DFT results

Within DFT-LDA, PbSrSb$_{2}$O$_{4}$Cl$_{2}$ (space group Amm2, #38) (remark: doubtful) is found to have a directionally averaged hole effective mass (harmonic mean) of 1.276 m_0.
Within r2SCAN meta-GGA, magnesium zinc cadmium sulfide (Mg$_{2}$ZnCd$_{2}$S$_{5}$) (space group Imm2, #44) is found to have a directionally averaged hole effective mass (harmonic mean) of 0.667 m_0, a maximum zone-centre phonon frequency ω$_{max}$ of the modelled cell of 360.7 cm-1 and an energy relative to the composition-weighted average of Mg$_{2}$Zn$_{3}$S$_{5}$ and Mg$_{2}$Cd$_{3}$S$_{5}$ in their Imm2 forms of 2.027 meV/atom.
SrYLiSe3 (space group Cmcm) was studied in GGA-PBEsol, where its directionally averaged hole effective mass (harmonic mean) equals 0.477 m_0.
TaAu$_{3}$SeTe$_{3}$ (space group R3m, #160) was studied in r2SCAN+D3(BJ), where its directionally averaged hole effective mass (harmonic mean) equals 0.298 m_0.
Mg3Hg3Se2S4 (space group Cm) was studied in OFR2, where its directionally averaged hole effective mass (harmonic mean) equals 0.377 m_0.
Within HISS, lithium iron iodide (LiFeI$_{4}$) (space group I$\bar{4}$, #82) (remark: not the ground state) is found to have a directionally averaged hole effective mass (harmonic mean) of 0.905 m_0, a G$_{Hill}$ of 2.56 GPa, an E$_{Hill}$ of 6.30 GPa, a second-order elastic constant C$_{11}$ of 6.17 GPa, a second-order elastic constant C$_{12}$ of 0.86 GPa and a second-order elastic constant C$_{13}$ of 4.10 GPa.
Within SG4, francium cadmium chloride (FrCdCl$_{3}$) (space group Pm$\bar{3}$m, #221) is found to have a directionally averaged hole effective mass (harmonic mean) of 0.593 m_0, a G$_{Hill}$ of 16.14 GPa, an E$_{Hill}$ of 41.77 GPa, a second-order elastic constant C$_{11}$ of 60.40 GPa and a second-order elastic constant C$_{12}$ of 20.43 GPa.
sodium lithium aluminum iodide (Na$_{2}$LiAlI$_{4}$) (space group I4/mmm, #139) was studied in GGA-PBEsol, where its directionally averaged hole effective mass (harmonic mean) equals 0.153 m_0, its G$_{Hill}$ equals 9.62 GPa, its E$_{Hill}$ equals 24.66 GPa, its second-order elastic constant C$_{11}$ equals 41.71 GPa and its second-order elastic constant C$_{12}$ equals 5.71 GPa.
Cd$_{3}$Be$_{2}$STe$_{4}$ (space group R3m, #160) was studied in rMS-RPBEl, where its directionally averaged hole effective mass (harmonic mean) equals 0.254 m_0.
AlGaBP$_{3}$ (space group C222$_{1}$, #20) was studied in GGA-PBEsol, where its directionally averaged hole effective mass (harmonic mean) equals 0.375 m_0, its G$_{Hill}$ equals 67.61 GPa, its E$_{Hill}$ equals 166.9 GPa, its polycrystalline Poisson's ratio ν (Hill average) equals 0.235 and its Vickers hardness H$_{V}$ from an empirical formula equals 10.21 GPa.
Cd3Zn2SeSTe3 (space group Cm) was studied in GGA-PBEsol, where its directionally averaged hole effective mass (harmonic mean) equals 0.156 m_0, its G$_{Hill}$ equals 17.97 GPa, its E$_{Hill}$ equals 48.09 GPa, its polycrystalline Poisson's ratio ν (Hill average) equals 0.338 and its longitudinal acoustic velocity (polycrystalline average) equals 3.600 km s⁻¹.
Within HISS, CoBaS$_{2}$O$_{8}$ (space group C2/m, #12) (remark: doubtful) is found to have a directionally averaged hole effective mass (harmonic mean) of 4.213 m_0.
Rb$_{3}$ClI$_{2}$ (space group P$\bar{3}$m1, #164) was studied in r2SCAN+D4, where its directionally averaged hole effective mass (harmonic mean) equals 1.475 m_0.
Within DFT-LDA, Rb3LaCl6 (space group R-3) is found to have a directionally averaged hole effective mass (harmonic mean) of 3.956 m_0.
calcium cadmium oxide (Ca$_{2}$CdO$_{3}$) (space group Immm, #71) was studied in GGA-PBEsol, where its directionally averaged hole effective mass (harmonic mean) equals 1.085 m_0, its G$_{Hill}$ equals 66.09 GPa, its E$_{Hill}$ equals 168.2 GPa, its polycrystalline Poisson's ratio ν (Hill average) equals 0.273 and its longitudinal acoustic velocity (polycrystalline average) equals 6.503 km s⁻¹.
Within DFT-LDA, CdAg$_{2}$SiS$_{4}$ (space group I$\bar{4}$2m, #121) is found to have a directionally averaged hole effective mass (harmonic mean) of 0.846 m_0.